Simulation summary

When TiMgTeO6 (P312, trigonal) is calculated with r2SCAN+U, the D_calc is 4.87 g/cm3.
When Zr4Mo (I4/m) is calculated with r2SCAN, the D_calc is 7.11 g/cm3, the formation energy ΔEcp relative to the most competing phases is 37 meV per atom, the energy of cohesion is 5.68 eV/atom and the electronic DOS g(EF) is 1.20 per eV per atom.
When MnSi6C5N2 (Pnnm, orthorhombic) is calculated with r2SCAN, the D_calc is 3.54 g/cm3 and the energy of cohesion is 6.12 eV/atom.
When orthorhombic SiAs2 (Pbam) is calculated with r2SCAN+rVV10, the D_calc is 4.23 g/cm3, the formation energy ΔEcp relative to the most competing phases is -29 meV per atom and the energy of cohesion is 3.75 eV/atom. Measurements on it find a density of 4.3 g/cm³.
We ran r2SCAN on kamiokite (Mo3Fe2O8) and found that its D_calc is 6.12 g/cm3, its formation energy ΔEcp relative to the most competing phases is 12 meV per atom, its energy of cohesion is 5.66 eV/atom and its electronic DOS g(EF) is 0.28 per eV per atom. Experimentally, it has a density of 5.96 g/cm³ (kamiokite, measured specific gravity).
We ran r2SCAN+U on NiNa5O4 (Pbca, orthorhombic) and found that its D_calc is 2.95 g/cm3 and its formation energy ΔEcp relative to the most competing phases is -11 meV per atom.
When Ga2Ni2CoGe (P2_12_12_1, orthorhombic) is calculated with r2SCAN, the D_calc is 8.82 g/cm3, the formation energy ΔEcp relative to the most competing phases is 44 meV per atom, the energy of cohesion is 4.20 eV/atom and the electronic DOS g(EF) is 0.31 per eV per atom.
When Y3GdO6 (Ia-3, cubic) is calculated with r2SCAN, the D_calc is 5.70 g/cm3, the formation energy ΔEcp relative to the most competing phases is 4 meV per atom and the energy of cohesion is 7.17 eV/atom.
We ran r2SCAN+rVV10 on niobium(IV) oxide (NbO2) (C2/m, monoclinic) and found that its D_calc is 6.01 g/cm3, its energy of cohesion is 6.96 eV/atom and its electronic DOS g(EF) is 0.008 per eV per atom. Measurements on NbO2 (tetragonal, I41/a) find a density of 5.9 g/cm³ (theoretical density) and a cohesive energy of 6.9272 eV per atom (0 K).
When calcium difluoride (CaF2) (Fm-3m, cubic) is calculated with r2SCAN, the D_calc is 3.22 g/cm3, the formation energy ΔEcp relative to the most competing phases is -1359 meV per atom and the energy of cohesion is 5.53 eV/atom. As measured, CaF2 (Fm-3m) has a density of 3.18 g/cm³ (CaF2 type) and a cohesive energy of 5.35 eV per atom.
We ran r2SCAN on BeZr2SiTe (P-6m2, hexagonal) and found that its D_calc is 6.28 g/cm3, its energy of cohesion is 5.35 eV/atom and its electronic DOS g(EF) is 0.237 per eV per atom.
When Hg3O (P3_121, trigonal) is calculated with r2SCAN+D4, the D_calc is 12.52 g/cm3 and the formation energy ΔEcp relative to the most competing phases is 29 meV per atom.
When Ag7Y2O2Br7Cl2 (I4/mmm, tetragonal) is calculated with r2SCAN, the D_calc is 5.85 g/cm3, the formation energy ΔEcp relative to the most competing phases is 42 meV per atom and the energy of cohesion is 3.61 eV/atom.
We ran r2SCAN on PdNiNd2O5 (P4_1, tetragonal) and found that its D_calc is 7.56 g/cm3 and its formation energy ΔEcp relative to the most competing phases is 28 meV per atom.
When Ag3Rb6O2 (P321, trigonal) is calculated with r2SCAN+rVV10, the D_calc is 4.35 g/cm3, the energy of cohesion is 2.33 eV/atom and the electronic DOS g(EF) is 0.219 per eV per atom.
We ran r2SCAN on Pt2LaSr4 (P-1, triclinic) (no spin) and found that its D_calc is 5.78 g/cm3, its energy of cohesion is 3.89 eV/atom and its electronic DOS g(EF) is 0.818 per eV per atom.
We ran r2SCAN on Co4Mn3Ge6 (Cmm2, orthorhombic) and found that its D_calc is 8.06 g/cm3, its formation energy ΔEcp relative to the most competing phases is 118 meV per atom, its energy of cohesion is 4.07 eV/atom and its electronic DOS g(EF) is 0.28 per eV per atom.
We ran r2SCAN on manganese silicon nitride (MnSiN2) (Pmc2_1, orthorhombic) and found that its D_calc is 4.36 g/cm3, its formation energy ΔEcp relative to the most competing phases is 44 meV per atom and its energy of cohesion is 5.37 eV/atom. Measurements on MnSiN2 (β-NaFeO2 type, Pna21) find a density of 4.22 g/cm³ (directly measured, not X-ray).
When sodium yttrium bromide (Na3YBr6) (P2_1/c, monoclinic) is calculated with r2SCAN, the D_calc is 3.58 g/cm3, the formation energy ΔEcp relative to the most competing phases is 11 meV per atom and the energy of cohesion is 3.47 eV/atom.
When Re3W4CN2 (P-6m2, hexagonal) is calculated with r2SCAN, the D_calc is 18.20 g/cm3, the formation energy ΔEcp relative to the most competing phases is 116 meV per atom, the energy of cohesion is 7.29 eV/atom and the electronic DOS g(EF) is 0.47 per eV per atom.
When ScCsP2S6 (P312, trigonal) is calculated with r2SCAN+rVV10, the D_calc is 2.48 g/cm3, the formation energy ΔEcp relative to the most competing phases is -3 meV per atom and the energy of cohesion is 4.12 eV/atom.
We ran r2SCAN on Ti8C3N5 (R-3m, rhombohedral) and found that its D_calc is 5.23 g/cm3, its formation energy ΔEcp relative to the most competing phases is 3 meV per atom, its energy of cohesion is 6.88 eV/atom and its electronic DOS g(EF) is 0.36 per eV per atom.
When BiIrTe6 (R-3) is calculated with r2SCAN, the D_calc is 7.47 g/cm3, the formation energy ΔEcp relative to the most competing phases is 112 meV per atom, the energy of cohesion is 3.00 eV/atom and the electronic DOS g(EF) is 0.19 per eV per atom.
When Zr3S4 (Cmmm, orthorhombic) is calculated with r2SCAN, the D_calc is 4.84 g/cm3, the formation energy ΔEcp relative to the most competing phases is 54 meV per atom, the energy of cohesion is 5.94 eV/atom and the electronic DOS g(EF) is 0.48 per eV per atom.